## InGaZnO4 in a low-density amorphous state at 4.75 g/cm³, O atom (neighbours Zn at 1.89 Å (which has 4 O), In at 2.07 Å (3 O), In at 2.15 Å (5 O); 2.95 Å from the defect) at an O vacancy holding one H (charge 0; as H on metal; the missing O was bonded to 2 In, 1 Ga and 1 Zn; nearest metals Zn at 2.0 Å, Ga at 2.2 Å, In at 2.6 Å, In at 2.9 Å and Ga at 3.2 Å)
LAK on r2SCAN geometries results
remark: not checked against measurements; a learned potential made the glass; this form is never the stable one in HSE06
¹⁷O Fermi contact term: -68.7 MHz
principal ¹⁷O hyperfine coupling constant of smallest magnitude: -53.9 MHz
intermediate-magnitude principal value of the ¹⁷O hyperfine tensor: -54.5 MHz
¹⁷O hyperfine principal value (largest in magnitude): -97.7 MHz